DFT results

[HSE06+D3] Al2GeMgO6 [P-3m1], -2.4% biaxial (0001) strain at constant perpendicular cell length: computed smallest direct gap = 2.338 eV, energy relative to the unstrained cell = 19.03 meV/atom, mean in-plane stress, positive in tension = -12.25 GPa
[RS-DDH] sodium cadmium iodide (NaCdI3) [R-3], +2% biaxial (0001) strain at constant perpendicular cell length: computed smallest direct gap = 3.784 eV
[HSE06] barium hafnium manganese oxide (Ba3HfMn2O9) [P-3m1], shear strain of +4.5% between the [0001] and [11-20] directions: computed smallest direct gap = 2.581 eV, largest spin moment on one atom = 2.935 μB
[M06-2X] lead strontium tantalum oxide (Pb3SrTa2O9) [P-3m1]: computed smallest direct gap = 6.930 eV
[PBEsol] zinc-blende magnesium selenide [F-43m], (001) in-plane biaxial strain of -1.5%: computed smallest direct gap = 2.530 eV [lab value: unstrained MgSe (zinc blende, F-43m): band gap = 4.05 eV (300 K)]
[HSE06+D3(BJ)] sulfur trioxide [P2_1/c], uniaxial [001] strain of -1%: computed smallest direct gap = 7.581 eV
[PBEsol+D3] Al6SSe5 [P3m1], (0001) in-plane biaxial strain of +1.5%: computed smallest direct gap = 1.882 eV
[HSE06] lead cadmium telluride (Pb3CdTe4) [P-43m]: computed smallest direct gap = 1.313 eV
[HSE06@PBE] Ga4CO4 [Cmc21]: computed smallest direct gap = 4.198 eV
[r2SCAN] Al6As7In2Sb [P3m1] (remark: doubtful: the gap is so narrow that the bands may be crossed or inverted): computed smallest direct gap = 0.057 eV
[PBEsol+SOC] zirconium titanium sulfide (Zr2TiS6) [P-31m]: computed smallest direct gap = 0.932 eV
[WC] barium strontium titanium oxide (Ba5SrTi4O14) [Amm2]: computed smallest direct gap = 1.834 eV
[B1WC] sodium selenide (Na2Se5) [C2/m]: computed smallest direct gap = 1.437 eV
[GW (G₀W₀@r2SCAN)] C6H3Cl3 [C2/c], -2.4% biaxial (001) strain at constant perpendicular cell length: computed smallest direct gap = 6.246 eV
[r2SCAN+rVV10] S2Se4W3 [P3m1], uniaxial [11-20] strain of +1.5%: computed smallest direct gap = 0.776 eV
[HSE06] BiHgPSr2 [P2_1/m]: computed smallest direct gap = 0.193 eV